Calculated properties

Q: What does PBEsol give for Pd2Li [Fd-3m, cubic]?
A: The electronic density of states near the Fermi level (within about 0.4 eV) is 0.456 states/eV per atom.